Calculated properties

Task: estimate the r2SCAN+rVV10 result for Ca2Au3Bi [P6/mmm].
Answer: formation energy -0.68 eV/atom

Q: What does DFT-r2SCAN give for La2BiSbO4Te2 [Amm2]?
A: The formation energy is -2.13 eV/atom.

Q: What does DFT-r2SCAN give for YbFe4Ge2 [P4_2/mnm] (remark: doubtful: it includes the strain energy of another functional's geometry)?
A: The formation energy is -0.13 eV/atom.

Task: estimate the DFT (LDA) result for Zn4SSePoTe [I-4].
Answer: formation energy -0.33 eV/atom

Task: estimate the DFT-PBEsol result for MnZnF4 [P21/c] (remark: not the ground state).
Answer: formation energy -2.28 eV/atom

Task: estimate the N12 result for BaSr2Au6 [P6/mmm] (remark: doubtful: it includes the strain energy of another functional's geometry).
Answer: formation energy -0.54 eV/atom

Task: estimate the DFT-PBEsol result for ordered Zr1.5Ti0.5TaGe2 [Amm2].
Answer: formation energy -0.75 eV/atom

Q: What does DFT (LDA) give for ScIn2Ga4AlAs8 [Pm] (remark: doubtful: it includes the strain energy of another functional's geometry)?
A: The formation energy is -0.32 eV/atom.

Q: What does DFT-r2SCAN give for ordered Ta0.5Nb0.5AlF5 [C2/m]?
A: The formation energy is -2.81 eV/atom.

Q: What does r2SCAN+rVV10 give for Mn2FePd3Ni3 [R32] (remark: not the ground state; doubtful: it includes the strain energy of another functional's geometry)?
A: The formation energy is -0.09 eV/atom.

Task: estimate the DFT (LDA) result for Sn2Pb3STe4 [Imm2].
Answer: formation energy -0.35 eV/atom

Task: estimate the vdW-DF result for K4LiAg3Se4 [I-42m].
Answer: formation energy -0.95 eV/atom

Task: estimate the r2SCAN+SOC result for BaMgPdAl [R3m].
Answer: formation energy -0.44 eV/atom

Task: estimate the DFT-PBEsol result for FrNa2AsS4 [I-42m].
Answer: formation energy -0.79 eV/atom

Q: What does DFT-PBEsol give for Hf3Te [I-4]?
A: The formation energy is -0.40 eV/atom.

Q: What does DFT-PBEsol give for LaPd2Ga2 [P4/nmm]?
A: The formation energy is -0.84 eV/atom.

Task: estimate the DFT-PBEsol result for V2W2B3C [Cm].
Answer: formation energy -0.47 eV/atom

Task: estimate the r2SCAN+SOC result for CaPd2Au4 [I4/mmm].
Answer: formation energy -0.46 eV/atom

Task: estimate the r2SCAN+SOC result for Pd4Te [P-42_1c] (remark: doubtful: it includes the strain energy of another functional's geometry).
Answer: formation energy -0.19 eV/atom

Q: What does SCAN give for NbCr6Sn3Ge3 [P3m1] (remark: doubtful: it includes the strain energy of another functional's geometry)?
A: The formation energy is 0.10 eV/atom.

Task: estimate the DFT-r2SCAN result for imiterite Ag2HgS2.
Answer: formation energy -0.18 eV/atom

Q: What does DFT-PBEsol give for Cs2CuMnI3Cl3 [Fmm2]?
A: The formation energy is -1.15 eV/atom.

Task: estimate the optPBE-vdW result for Ir2Cu3Al5 [C2/m] (remark: doubtful: it includes the strain energy of another functional's geometry).
Answer: formation energy -0.47 eV/atom

Q: What does DFT-HSE06 give for Y2NiSi2 [C2/m] (remark: doubtful: it includes the strain energy of another functional's geometry)?
A: The formation energy is -0.90 eV/atom.

Task: estimate the r2SCAN+SOC result for Ag2In3Sn3 [C222].
Answer: formation energy 0.14 eV/atom

Q: What does PET-MAD-S 1.6 (machine-learned potential) give for ZrPdIn5 [P4/mmm]?
A: The formation energy is -0.36 eV/atom.

Task: estimate the DFT-HSE06 result for ordered Ca5N2Se0.5S1.5 [P1].
Answer: formation energy -1.37 eV/atom

Q: What does DFT-HSE06 give for Mg6Si2SO [C2/m] (remark: doubtful: it includes the strain energy of another functional's geometry)?
A: The formation energy is -0.73 eV/atom.

Task: estimate the DFT-r2SCAN result for IrB2 [Pmmn].
Answer: formation energy -0.11 eV/atom

Q: What does DFT-r2SCAN give for AuAg2SiSe4 [I-42m]?
A: The formation energy is -0.20 eV/atom.

Task: estimate the DFT-PBEsol result for Al5Se8 [F-43m].
Answer: formation energy -0.76 eV/atom

Q: What does DFT-HSE06 give for CsCuS [Cmcm]?
A: The formation energy is -0.90 eV/atom.